{"compound": "an extra La atom in amorphous SiOCN with 11% H", "system": "mean over cells' lowest sites", "method": "r2SCAN+rVV10 on r2SCAN geometries", "remark": "not checked against measurements; the glass is a bond-switching model; charge or spin leaves the guest in some cells", "transition level above valence band (+1/0) [eV]": 3.17}